Computed values

* Si(100)-(2×1), with one Cl on each dimer atom, reaction GeH4 → GeH3* + H* (opening one of the surface's Si-Si bonds), 1.18 nm² cell, gas at 10 Pa: transition-state theory on optB88-vdW//r²SCAN+rVV10 (remark: r2SCAN+rVV10 missed its lab check on sticking probabilities; an approximate top, which may be no true saddle; the product can fall back, so it assumes a further step that takes 1 s) base-10 logarithm of the per-site net rate in s⁻¹ at 150 °C, assuming no competing reactions -20.2, base-10 logarithm of the per-site net rate in s⁻¹ at 250 °C, assuming no competing reactions -16.0, base-10 logarithm of the per-site net rate in s⁻¹ at 350 °C, assuming no competing reactions -14.7, base-10 logarithm of the per-site net rate in s⁻¹ at 450 °C, assuming no competing reactions -14.2